DFT results

r2SCAN+rVV10 gives cubic ordered Mg0.75Hg0.25Te (#215) a shear modulus of 13 GPa and a Young's modulus of 35 GPa. r²SCAN gives rhombohedral Lu3CaCO3 (#160) a net magnetic moment of 0.00 μB/atom. r2SCAN+rVV10 gives hexagonal TcMo2VU8 (#183) a volume of 17.4 Å³/atom. r2SCAN+rVV10 predicts that cubic Bi2Cd (#205) has a formation energy of 0.15 eV/atom. r²SCAN gives orthorhombic aluminum antimonate (AlSbO4) (#65) (temperature: 300, grain: 20) a lattice thermal conductivity along c at 300 K by the Boltzmann equation in r2SCAN of 58.00 W/(m K). r2SCAN+rVV10 gives monoclinic IrTe3 (#14) a density of 9.44 g/cm³, an energy above competing phases of 17 meV/atom, a cohesive energy of 4.04 eV/atom and a states at Fermi level of 0.06 per eV per atom. In the lab, IrTe3 (phase not stated) shows a density of 9.5 g/cm³ (298 K). r²SCAN predicts that hexagonal AlGaTb (#187) has a shear modulus of 57 GPa and a Young's modulus of 137 GPa. PBEsol predicts that Ni2BeSi2 (P-3m1) has a shear modulus of 101 GPa and a Young's modulus of 256 GPa.